Calculated properties

hcp Ru(0001) / Mo-terminated W5Si3-type Mo5Si3(110) junction, stack order bottom → top, 16:3 coincidence-lattice match, strained by at most 1.3%, twist angle 9° between consecutive crystals' close-packed rows by r²SCAN (remark: an idealized interface; the two crystals' first layers interlock; a lower structure may exist) → interlayer spacing between the lower Ru and the upper Mo5Si3 0.24 angstrom